SrCa2Cu9 (space group R-3m) was studied in MACE-MPA-0 (machine-learned potential) (remark: without LO-TO splitting), where its highest zone-center phonon equals 201 cm⁻¹. Within DFT-PBEsol, Sr2PtZn (space group R3m) (remark: without LO-TO splitting) is found to have a highest zone-center phonon of 194 cm⁻¹. Ti3VCo4 (space group P4/mmm) was studied in MACE-MPA-0 (machine-learned potential) (remark: without LO-TO splitting), where its highest zone-center phonon equals 308 cm⁻¹. Fe4PtPd3 (space group P4/mmm) was studied in PET-OMat-S (machine-learned potential) (remark: without LO-TO splitting), where its highest zone-center phonon equals 243 cm⁻¹. Within SevenNet-l3i5 (machine-learned potential), MnNi6Hg (space group P4/mmm) (remark: without LO-TO splitting) is found to have a highest zone-center phonon of 235 cm⁻¹. Within SevenNet-0 (machine-learned potential), Ir5NiCu4 (space group P3m1) (remark: without LO-TO splitting) is found to have a highest zone-center phonon of 256 cm⁻¹. GePbC (space group I-4m2) was studied in PET-OMAD-S (machine-learned potential) (remark: without LO-TO splitting), where its highest zone-center phonon equals 607 cm⁻¹. Within DFT-PBEsol, Sc2AlSi2 (space group Immm) (remark: without LO-TO splitting) is found to have a highest zone-center phonon of 434 cm⁻¹. Within PET-OMat-S (machine-learned potential), CoRhNiAg (space group Cmm2) (remark: without LO-TO splitting) is found to have a highest zone-center phonon of 263 cm⁻¹. NaAg2InCl6 (space group R3) was studied in DFT-r2SCAN (remark: without LO-TO splitting), where its highest zone-center phonon equals 274 cm⁻¹. Within rVV10, C10H2F4O2S (space group P-1) (remark: without LO-TO splitting) is found to have a highest zone-center phonon of 3192 cm⁻¹. ZrScAg8 (space group C2/m) was studied in DFT-PBEsol (remark: without LO-TO splitting), where its highest zone-center phonon equals 254 cm⁻¹.